Relaxed structures from a DFT study of these cases:
- C on O's site with added H near the interface of amorphous SiO2 on amorphous InGaZnO4 (model 2)
- C on O's site near the interface of amorphous SiO2 on amorphous InGaZnO4 (model 2)

They can include metastable forms and reference structures, such as a clean host or a free molecule. Learned potentials proposed many of the starting structures, and made any amorphous part.

A periodic cell (CGa20HIn20O149Si35Zn20, charge +7), relaxed in HSE06:
246
Lattice="11 0 0 0 11 0 0 0 26.7144" pbc="T T T"
O 1.525 6.861 0.004
In 0.309 8.947 0.083
O 7.33 3.562 0.308
O 3.741 8.867 0.275
O 7.156 9.379 0.715
O 9.734 10.447 0.685
Zn 10.909 3.587 0.774
O 6.874 6.696 0.836
Zn 6.132 0.073 1.157
Zn 2.968 7.344 1.281
Ga 2.832 10.366 1.272
H 7.567 2.151 1.423
O 10.229 7.805 1.446
In 5.643 4.308 1.457
Zn 10.956 0.702 1.574
Zn 2.569 2.452 1.589
Zn 0.263 6.211 1.603
O 9.549 5.033 1.798
O 4.403 5.974 1.791
O 1.647 9.095 1.924
O 4.464 10.863 2.042
O 7.263 1.551 2.125
O 1.329 3.894 2.188
In 8.778 9.004 2.187
O 1.835 0.805 2.31
O 4.157 3.196 2.39
O 1.773 6.637 2.808
In 6.005 7.045 2.794
O 10.194 2.039 2.893
Ga 8.6 1.276 3.331
O 6.788 4.921 3.339
In 3.084 5.078 3.368
Ga 8.662 5.496 3.367
O 8.149 7.283 3.427
O 6.175 9.002 3.405
O 8.916 10.508 3.606
Ga 1.569 8.321 3.675
Ga 4.68 10.021 3.755
Zn 4.669 2.087 3.906
In 0.36 3.367 4.006
O 3.34 8.738 4.151
Zn 1.881 0.485 4.28
O 6.298 0.967 4.45
O 4.581 6.34 4.385
O 3.816 0.458 4.628
O 9.756 4.646 4.693
O 0.772 9.916 4.689
O 4.373 3.808 4.884
O 1.722 4.647 5.046
O 8.152 1.934 5.112
Ga 5.85 5.06 5.096
Zn 7.235 8.491 5.109
Zn 9.875 10.338 5.297
C 7.056 1.269 5.403
O 1.178 7.499 5.436
O 1.559 2.097 5.515
Ga 4.204 7.761 5.505
O 6.564 6.712 5.873
O 5.302 9.276 5.878
Ga 2.976 3.438 6.079
In 0.228 5.817 6.24
O 8.716 9.056 6.158
Ga 1.175 9.121 6.37
O 6.785 4.202 6.474
O 6.814 0.929 6.601
In 8.865 3.745 6.589
In 4.33 0.072 6.685
O 10.211 0.741 6.655
O 4.204 2.121 7.045
Ga 0.574 1.825 7.17
O 9.199 5.793 7.166
O 3.963 7.297 7.245
O 2.445 10.137 7.169
O 10.881 3.618 7.279
Ga 7.375 6.19 7.406
Zn 6.101 2.756 7.652
O 2.961 4.396 7.653
O 0.006 8.817 7.723
Zn 8.639 0.713 7.805
Zn 5.473 8.575 7.794
Ga 9.082 8.678 7.918
O 8.144 2.579 8.244
O 1.038 6.205 8.264
Ga 3 6.157 8.324
O 7.225 7.94 8.39
O 4.809 10.224 8.569
O 1.68 1.662 8.65
Zn 3.401 2.83 8.755
Zn 0.168 4.602 9.009
O 8.571 10.17 8.954
O 7.123 5.404 9.095
In 2.844 9.944 9.238
Ga 0.579 7.89 9.274
O 9.726 7.491 9.407
O 5.471 2.958 9.487
O 2.53 7.803 9.614
O 10.21 1.586 9.81
O 4.114 5.748 9.81
Ga 8.793 2.759 9.985
Ga 5.655 4.736 10.042
Ga 8.618 6.124 10
O 0.774 9.668 10.218
Zn 10.045 10.636 10.202
Ga 0.982 2.067 10.346
O 9.502 4.513 10.279
In 7.177 8.941 10.377
O 3.202 2.651 10.693
O 0.996 3.967 10.701
In 4.945 1.476 11.009
Ga 3.676 7.197 11.103
O 3.481 10.849 11.093
O 6.204 10.685 11.242
O 7.745 2.164 11.334
O 7.979 7.106 11.415
O 5.381 7.999 11.402
Ga 2.67 4.161 11.59
O 8.847 9.732 11.606
O 5.989 4.735 11.82
O 0.84 1.222 11.945
Zn 10.655 4.793 12.056
In 1.632 10.278 12.091
O 2.971 5.874 12.231
O 10.993 6.676 12.166
In 7.739 0.365 12.436
O 2.9 8.521 12.382
In 4.684 9.653 12.536
Zn 6.999 3.298 12.738
In 9.602 8.107 12.694
O 5.556 1.993 13.02
In 6.831 6.203 12.98
Zn 1.531 7.263 13.216
O 2.585 3.555 13.308
O 0.36 9.096 13.538
O 10.495 3.65 13.599
In 1.06 2.128 13.821
O 8.037 4.506 13.784
O 9.012 0.7 13.881
O 1.955 0.02 14.046
O 5.614 10.674 14.043
O 8.313 7.17 14.067
O 5.212 6.298 14.339
In 3.384 5.12 14.351
Si 5.37 1.222 14.498
Si 9.335 4.051 14.705
Si 0.945 10.022 14.82
O 2.14 6.648 15.025
O 8.846 9.328 14.958
O 3.959 1.575 15.167
Si 9.257 10.865 15.23
O 6.509 1.829 15.467
Si 8.185 7.963 15.494
O 10.835 10.938 15.519
O 8.925 2.78 15.586
O 1.532 2.615 15.687
O 9.889 5.167 15.748
Si 5.271 7.223 15.725
O 4.056 8.275 15.658
O 6.616 8.066 15.807
O 1.561 9.056 15.916
Si 2.556 7.824 16.115
Si 3.022 2.433 16.178
O 3.757 3.992 16.187
Si 7.86 1.866 16.383
O 8.416 0.362 16.484
O 8.964 7.338 16.726
O 5.036 6.16 16.897
Si 9.385 5.825 17.162
Si 4.551 4.733 17.468
O 2.568 7.389 17.641
O 3.053 1.86 17.658
O 8.09 5.013 17.66
O 7.785 2.37 17.891
O 5.791 3.854 17.884
Si 7.315 3.814 18.408
O 10.434 5.951 18.36
O 0.755 0.669 18.596
O 3.569 4.854 18.705
Si 2.05 1.645 18.907
Si 2.546 7.822 19.211
O 1.477 3.059 19.418
O 2.928 9.371 19.396
O 9.944 9.653 19.516
O 1.09 7.438 19.749
Si 10.93 10.937 19.788
Si 10.869 6.405 19.861
O 3.006 0.939 20.016
O 7.455 3.902 19.997
O 3.595 7.006 20.109
Si 3.823 5.427 20.214
O 9.976 1.002 20.587
Si 2.662 10.459 20.565
O 0.245 5.047 20.675
O 5.34 5.287 20.68
O 9.752 7.285 20.664
Si 1.376 3.89 20.793
Si 9.396 8.851 20.844
O 1.075 10.455 20.85
O 2.783 4.623 21.148
Si 6.532 4.375 21.224
O 7.823 8.916 21.309
O 5.826 3.083 21.907
O 3.45 10.144 21.928
Si 9.504 0.459 22.028
O 1.106 2.773 21.953
O 9.924 9.845 22.101
O 7.426 5.222 22.248
O 7.893 0.407 22.286
Si 7.43 9.872 22.565
O 5.881 9.636 22.803
Si 4.505 10.41 23.084
O 4.862 0.967 23.248
O 10.155 1.39 23.177
Si 0.583 2.134 23.309
Si 5.341 2.482 23.283
O 8.817 7.224 23.394
O 9.741 4.853 23.475
Si 8.321 5.658 23.483
O 4.042 3.256 23.959
O 1.474 1.069 24.194
O 8.142 9.644 24.161
O 6.59 2.7 24.334
O 1.111 5.881 24.289
O 0.6 3.324 24.41
Si 10.944 4.778 24.506
Si 9.123 8.339 24.489
O 3.969 9.845 24.518
O 7.572 5.387 24.877
O 3.346 7.273 24.89
O 10.587 8.759 24.918
Si 2.234 6.224 25.381
Si 4.174 8.554 25.441
Si 3.636 3.41 25.482
O 5.747 8.13 25.51
Si 1.47 1.206 25.795
Si 6.553 2.589 25.915
O 2.98 4.824 25.861
O 8.414 7.762 25.895
Zn 8.374 10.751 25.994
O 10.444 4.875 26.078
O 2.744 2.218 26.224
O 6.867 1.031 26.287
O 5.029 3.174 26.368
Si 6.941 7.999 26.545
O 1.743 10.741 26.474
O 0.246 1.849 26.676
In 8.504 5.454 26.654

A periodic cell (Ga20In20O150Si35Zn20), relaxed in r2SCAN:
245
Lattice="11 0 0 0 11 0 0 0 26.7144" pbc="T T T"
O 1.48 6.933 0.04
Zn 9.045 0.997 0.103
In 8.511 5.919 0.056
O 3.56 8.964 0.206
O 7.1 4.045 0.315
O 7.043 9.717 0.839
Zn 10.321 3.492 0.903
O 6.858 7.119 0.868
O 9.865 10.391 0.87
Ga 2.63 10.516 1.127
O 9.939 7.622 1.172
Zn 6.174 0.465 1.327
Zn 2.895 7.468 1.34
Zn 2.26 2.694 1.688
Zn 0.183 6.162 1.742
O 4.294 0.073 1.761
O 9.407 2.038 1.822
In 5.62 4.378 1.752
O 4.385 6.178 1.843
O 1.463 9.213 1.803
O 9.312 5.142 1.863
O 0.892 4.048 2.069
Zn 10.744 0.531 2.237
In 8.723 9.171 2.204
O 1.656 0.942 2.294
O 3.847 3.465 2.489
O 6.546 1.827 2.836
In 5.907 7.348 2.817
O 1.706 6.8 2.871
Ga 8.341 1.743 3.383
Ga 8.66 5.872 3.432
O 6.178 9.374 3.427
Ga 4.587 10.251 3.414
O 6.793 5.23 3.47
In 3.146 5.324 3.526
O 8.036 7.629 3.489
O 9.161 10.953 3.465
Ga 1.585 8.58 3.622
O 3.436 8.872 3.808
Zn 4.923 2.33 3.858
In 0.231 3.83 4.072
Zn 1.989 0.723 4.264
O 10.207 5.707 4.441
O 4.035 0.659 4.485
O 9.478 2.827 4.485
O 4.627 6.612 4.496
O 0.911 10.088 4.549
O 4.494 3.977 4.957
O 1.804 4.8 5.152
Ga 5.879 5.281 5.198
Zn 6.977 8.73 5.163
Zn 9.478 10.878 5.391
O 1.704 7.843 5.532
O 7.92 1.336 5.565
O 1.683 2.129 5.59
Ga 3.698 7.935 5.553
O 8.546 9.313 6.027
Ga 2.999 3.49 6.089
O 6.732 6.785 6.137
O 5.148 9.14 6.08
In 0.3 6.284 6.216
O 6.673 0.964 6.296
O 6.963 4.221 6.393
Ga 1.052 9.577 6.422
In 4.479 0.146 6.534
In 8.941 3.174 6.521
O 10.866 0.065 6.78
O 4.182 2.174 6.932
O 3.915 6.909 7.11
Ga 0.804 1.583 7.222
O 9.507 5.284 7.159
O 2.72 10.004 7.206
Zn 6.039 2.794 7.394
Ga 7.747 5.803 7.356
O 10.795 3.069 7.51
Zn 5.659 7.729 7.514
O 10.923 8.39 7.501
Ga 9.093 8.809 7.664
O 2.842 4.241 7.775
Zn 7.252 0.395 8.109
O 7.981 2.273 8.242
O 1.067 6.125 8.258
Ga 2.99 5.999 8.383
O 8.206 7.398 8.438
O 5.261 0.131 8.585
O 1.824 1.476 8.761
Zn 3.436 2.694 8.768
Zn 0.104 4.49 8.812
O 8.37 10.051 8.878
O 7.187 5.232 9.092
In 3.686 9.551 9.058
O 5.497 2.954 9.291
Ga 0.691 7.831 9.264
O 5.42 8.357 9.252
O 2.625 7.702 9.614
O 10.161 1.471 9.913
Ga 8.76 2.662 9.864
O 4.131 5.596 9.882
Ga 8.757 6.126 9.856
Ga 5.725 4.622 10.034
O 0.608 9.589 10.017
Zn 9.925 10.556 10.051
O 9.518 4.376 10.227
Ga 0.919 1.96 10.296
O 10.33 7.112 10.255
In 7.098 8.812 10.363
In 5.1 1.181 10.511
O 1.072 3.835 10.676
O 3.439 2.49 10.761
O 3.585 10.568 10.92
Ga 3.776 7.069 11.134
O 7.673 2.09 11.244
O 7.934 7.005 11.275
O 6.171 10.531 11.377
Ga 2.769 3.997 11.534
O 8.834 9.677 11.515
In 1.659 10.13 11.732
O 0.925 1.099 11.899
O 5.951 4.646 11.867
O 5.388 7.729 11.936
Zn 10.639 4.546 11.984
O 2.978 5.742 12.234
In 9.708 7.869 12.295
O 2.819 8.365 12.33
In 7.782 0.344 12.413
Zn 7.024 3.272 12.723
In 4.588 9.569 12.656
O 10.866 6.223 12.835
In 6.769 6.288 12.892
Zn 1.517 7.075 13.148
O 2.663 3.433 13.296
O 0.338 9.017 13.267
O 6.189 1.685 13.399
O 10.422 3.244 13.571
O 8.141 4.525 13.73
In 1.203 1.946 13.778
O 2.136 10.826 13.831
O 8.24 7.458 13.911
In 3.473 5.058 14.248
O 8.412 10.904 14.226
O 5.318 10.425 14.307
O 5.305 6.168 14.483
Si 0.99 9.906 14.495
Si 9.318 3.828 14.646
Si 5.542 0.957 14.712
O 2.181 6.513 15.026
O 4.137 1.679 15.114
O 10.895 10.947 15.085
Si 9.35 10.537 15.434
O 8.59 2.652 15.517
Si 8.19 7.805 15.492
O 4.037 8.242 15.597
O 1.664 2.557 15.657
Si 5.301 7.247 15.737
O 1.486 8.96 15.693
O 10.049 4.762 15.787
O 6.623 8.141 15.801
O 9.27 8.96 15.788
O 6.471 1.158 16.03
Si 2.526 7.778 15.993
Si 3.173 2.47 16.115
O 3.889 4.037 16.201
O 8.493 6.63 16.541
Si 7.925 1.601 16.562
O 8.921 0.347 16.753
O 5.029 6.308 17.03
Si 9.523 5.537 17.113
Si 4.79 4.762 17.408
O 6.209 4.054 17.545
O 3.199 1.904 17.614
O 2.485 7.483 17.567
O 7.804 2.155 18.076
O 8.718 4.592 18.134
O 10.639 6.234 18.069
O 0.801 0.765 18.395
Si 7.469 3.661 18.496
Si 2.09 1.734 18.768
O 3.973 4.633 18.774
Si 2.588 7.883 19.124
O 9.941 9.736 19.238
O 1.498 3.158 19.251
O 3.011 9.419 19.381
Si 10.909 0.026 19.545
Si 10.901 6.524 19.657
O 1.174 7.504 19.786
O 2.973 1.03 19.938
O 3.697 6.999 19.867
O 7.164 3.797 20.06
Si 3.897 5.443 20.183
O 9.965 1.106 20.328
O 0.164 5.107 20.427
O 9.724 7.384 20.393
Si 2.62 10.551 20.481
Si 1.317 3.976 20.637
Si 9.347 8.953 20.574
O 1.022 10.504 20.62
O 2.693 4.759 21.01
O 5.287 5.415 20.964
O 7.757 9.016 20.953
Si 6.453 4.393 21.374
Si 9.438 0.559 21.769
O 1.045 2.859 21.786
O 9.882 9.95 21.805
O 7.814 0.499 21.885
O 3.285 10.353 21.914
O 5.702 3.147 22.084
Si 7.319 9.962 22.23
O 7.475 5.202 22.292
O 5.738 9.761 22.393
O 10.084 1.496 22.913
Si 4.439 10.48 23.013
Si 0.517 2.222 23.171
O 8.804 7.346 23.293
O 4.88 0.989 23.362
O 9.768 4.987 23.443
Si 5.256 2.537 23.481
Si 8.355 5.792 23.51
O 7.991 9.716 23.698
O 1.391 1.139 24.038
O 3.904 3.234 24.107
O 0.559 3.406 24.256
Si 8.974 8.586 24.329
O 1.089 5.908 24.385
O 3.871 9.802 24.361
O 6.483 2.84 24.509
Si 10.885 4.822 24.574
O 10.464 8.964 24.76
O 7.654 5.615 24.924
O 3.356 7.253 24.917
Si 4.087 8.62 25.43
Si 2.219 6.245 25.479
O 5.685 8.411 25.522
Si 1.199 1.236 25.668
Si 3.503 3.376 25.656
O 8.255 8.177 25.762
O 2.962 4.858 25.979
Si 6.493 2.839 26.12
O 10.311 4.839 26.097
O 10.789 1.772 26.236
O 2.395 2.308 26.256
O 1.598 10.798 26.31
O 4.861 3.009 26.53
O 7.122 1.419 26.59
Si 6.879 8.424 26.584
In 0.15 8.922 26.708

A periodic cell (Ga20In20O150Si35Zn20), relaxed in r2SCAN:
245
Lattice="11 0 0 0 11 0 0 0 26.7144" pbc="T T T"
Zn 9.033 0.986 0.129
In 8.506 5.889 0.111
O 1.493 6.865 0.087
O 3.545 8.878 0.237
O 7.116 4.043 0.361
O 7.019 9.747 0.79
O 9.827 10.338 0.838
O 6.912 7.156 0.92
Zn 10.348 3.45 1.012
O 9.915 7.563 1.132
Ga 2.628 10.427 1.158
Zn 6.123 0.484 1.268
Zn 2.966 7.338 1.371
Zn 2.315 2.578 1.727
Zn 0.194 6.131 1.721
O 4.303 0 1.783
O 1.408 9.158 1.815
O 9.403 1.992 1.893
O 9.365 5.116 1.931
O 4.43 6.009 1.865
In 5.77 4.024 1.983
Zn 10.728 0.472 2.177
O 0.936 3.905 2.199
In 8.662 9.097 2.154
O 1.636 0.845 2.299
O 3.871 3.314 2.56
O 6.572 2.013 2.717
In 5.912 7.192 2.831
O 1.696 6.703 2.878
O 6.185 9.228 3.358
Ga 4.605 10.143 3.439
O 9.121 10.856 3.42
Ga 8.328 1.665 3.473
In 3.171 5.189 3.485
Ga 8.713 5.814 3.512
O 6.85 5.166 3.556
O 8.126 7.579 3.562
Ga 1.584 8.492 3.605
O 3.437 8.738 3.722
Zn 5.058 2.125 4.135
In 0.322 3.646 4.21
Zn 1.96 0.635 4.259
O 3.893 0.482 4.503
O 4.624 6.497 4.513
O 9.567 2.605 4.626
O 10.152 5.457 4.63
O 0.826 9.988 4.562
O 4.538 3.904 4.962
Zn 7.017 8.702 5.118
O 6.239 0.818 5.157
O 1.871 4.785 5.176
Zn 9.784 10.689 5.203
Ga 5.876 5.22 5.28
O 7.628 1.266 5.416
O 1.664 2.146 5.501
O 1.751 7.805 5.543
Ga 3.718 7.822 5.528
O 5.133 9.05 5.97
Ga 3.062 3.463 6.106
O 8.452 9.527 6.107
In 0.367 6.218 6.229
O 6.726 6.792 6.155
Ga 1.129 9.546 6.449
In 4.619 0.072 6.531
In 8.959 3.373 6.497
O 6.912 4.198 6.527
O 10.926 0.067 6.764
O 4.202 2.131 6.938
Ga 0.79 1.641 7.185
O 3.951 6.86 7.159
O 2.776 9.996 7.219
O 9.448 5.39 7.334
O 10.895 3.224 7.361
Ga 7.65 5.826 7.426
Zn 7.746 0.341 7.458
Zn 5.624 7.83 7.517
O 10.962 8.365 7.473
Ga 9.153 8.792 7.628
Zn 6.106 2.504 7.662
O 2.914 4.201 7.8
O 5.932 0.44 8.105
O 8.127 2.295 8.132
O 1.1 6.118 8.261
Ga 3.012 5.94 8.414
O 8.117 7.52 8.467
O 1.845 1.465 8.686
Zn 3.509 2.604 8.749
Zn 0.06 4.522 8.83
O 8.62 10.15 8.78
O 7.08 5.361 9.165
O 5.379 8.668 9.177
In 3.465 9.586 9.152
Ga 0.723 7.806 9.264
O 5.572 2.899 9.539
O 2.658 7.627 9.654
O 10.311 1.567 9.792
Ga 8.839 2.662 9.815
Ga 8.722 6.198 9.868
O 0.878 9.617 9.94
Zn 10.193 10.629 9.864
Ga 5.703 4.638 10.118
O 3.985 5.433 10.052
In 7.214 8.996 10.118
O 9.474 4.437 10.212
O 10.315 7.175 10.221
Ga 1.09 2.047 10.281
O 1.061 3.945 10.633
O 3.275 2.506 10.714
In 5.113 1.359 10.951
O 3.666 10.683 10.964
Ga 3.667 7.109 11.222
O 7.886 2.16 11.325
O 7.903 7.155 11.256
Ga 2.796 4.168 11.418
O 9.077 9.736 11.355
O 6.323 10.561 11.36
In 1.688 10.223 11.83
O 0.904 1.159 11.87
Zn 10.644 4.633 11.944
O 5.966 4.673 11.931
O 5.318 7.68 11.891
In 8.076 0.326 12.233
O 2.815 5.868 12.308
In 9.679 7.926 12.291
O 2.819 8.496 12.381
In 4.729 9.557 12.579
Zn 7.083 3.293 12.745
O 10.827 6.302 12.828
In 6.733 6.356 12.871
O 5.793 1.834 13.065
O 2.756 3.499 13.181
Zn 1.45 7.202 13.235
O 0.314 9.087 13.318
O 10.475 3.352 13.531
In 1.255 2.085 13.719
O 8.131 4.516 13.796
O 8.206 7.441 13.924
O 1.985 10.99 13.928
O 8.275 10.816 14.128
O 5.221 10.553 14.239
In 3.391 5.12 14.263
Si 5.373 1.116 14.503
O 5.228 6.245 14.473
Si 9.382 3.875 14.644
Si 0.877 10.012 14.572
O 3.981 1.741 15.059
O 2.133 6.607 15.078
O 10.717 10.978 15.153
Si 9.175 10.514 15.4
O 8.788 2.625 15.512
Si 8.135 7.775 15.51
O 1.623 2.814 15.595
O 3.991 8.344 15.616
O 6.428 1.536 15.663
Si 5.226 7.311 15.732
O 1.437 9.065 15.745
O 10.073 4.84 15.781
O 6.578 8.16 15.801
O 9.199 8.944 15.783
Si 2.483 7.883 16.034
Si 3.101 2.577 16.101
O 3.9 4.088 16.206
Si 7.836 1.69 16.433
O 8.439 6.619 16.583
O 8.582 0.285 16.673
O 4.924 6.392 17.033
Si 9.52 5.553 17.131
Si 4.762 4.842 17.417
O 3.095 1.936 17.566
O 6.226 4.243 17.566
O 2.451 7.584 17.608
O 7.642 2.197 17.955
O 8.766 4.541 18.131
O 10.621 6.26 18.098
O 0.759 0.774 18.412
Si 7.449 3.698 18.478
Si 2.046 1.748 18.768
O 3.94 4.643 18.774
Si 2.578 7.904 19.18
O 1.454 3.16 19.283
O 9.944 9.738 19.258
O 3.018 9.425 19.484
Si 10.891 0.039 19.58
Si 10.889 6.531 19.688
O 1.165 7.507 19.837
O 2.971 1.05 19.906
O 3.686 6.988 19.889
O 7.168 3.777 20.055
Si 3.881 5.43 20.199
O 9.927 1.108 20.352
O 9.705 7.387 20.414
O 0.147 5.113 20.46
Si 2.617 10.6 20.528
Si 9.331 8.955 20.586
Si 1.292 3.974 20.674
O 1.017 10.559 20.662
O 7.738 9.021 20.949
O 2.679 4.747 21.03
O 5.278 5.372 20.966
Si 6.446 4.35 21.38
Si 9.414 0.551 21.797
O 1.026 2.86 21.83
O 9.868 9.945 21.816
O 7.791 0.49 21.915
O 3.277 10.474 21.972
O 5.696 3.094 22.083
Si 7.295 9.948 22.237
O 7.455 5.147 22.327
O 5.712 9.745 22.397
O 10.071 1.475 22.944
Si 4.445 10.484 23.067
Si 0.505 2.196 23.21
O 8.78 7.301 23.299
O 4.954 0.958 23.477
Si 5.282 2.525 23.512
O 9.739 4.934 23.506
Si 8.331 5.75 23.547
O 7.978 9.679 23.693
O 1.379 1.107 24.071
O 3.917 3.203 24.131
O 0.538 3.362 24.313
Si 8.96 8.548 24.328
O 1.052 5.866 24.431
O 3.866 9.759 24.388
O 6.512 2.901 24.513
Si 10.858 4.774 24.636
O 10.459 8.91 24.748
O 3.321 7.21 24.921
O 7.644 5.602 24.971
Si 4.066 8.562 25.449
Si 2.206 6.189 25.505
O 5.66 8.332 25.54
Si 1.215 1.192 25.707
Si 3.525 3.334 25.688
O 8.238 8.17 25.759
O 2.952 4.806 25.993
Si 6.518 2.868 26.124
O 10.302 4.783 26.168
O 10.819 1.726 26.315
O 2.427 2.25 26.284
O 1.614 10.741 26.326
O 4.889 2.968 26.546
O 7.136 1.431 26.569
Si 6.868 8.419 26.583
In 0.141 8.883 26.7
